First-principles data

* gallium zinc oxide (amorphous, 1 Ga per 2 Zn), Zn atom (neighbours O at 1.85, 1.87 and 1.99 Å; nearest metal Zn at 3.08 Å; 4.14 Å from the defect) at an O vacancy (charge +1; the missing O was bonded to 4 Zn; nearest metals Zn at 1.8 Å, Zn at 2.2 Å, Zn at 2.2 Å, Zn at 2.5 Å and Zn at 3.3 Å): LAK on r²SCAN geometries (remark: a learned potential made the glass; it may ionize in a larger cell; this form is never the stable one in HSE06) atomic s spin population ρ_s in the PAW sphere 0.004 electrons, p component of the local spin magnetization in the PAW sphere 0.002 electrons, d-orbital spin population in the atom's PAW sphere 0.001 electrons